Simulation summary

| Crystal | System | Method | Remark | Equilibrium defect charge state across the full band gap of In0.5Ga0.5As [e] |
|---|---|---|---|---|
| V_As near the interface of Al2O3 with cation-terminated In0.5Ga0.5As(001) | 2.0 Å into the In0.5Ga0.5As from interface 1, its upper cation-terminated (001) face against Al2O3 | HSE | one site in one model; shallow levels aren't counted; includes a wider rearrangement of the stack | 1 |